DFT results

ωB97X-D3(BJ) predicts that gaseous GaCl2(OSiH3) (name: dichloro(siloxo)gallium) has a ZPE of 0.886 eV, a lowest harmonic wavenumber ν̃_min of 44 1/cm and a highest harmonic frequency ω_max of 2268 1/cm.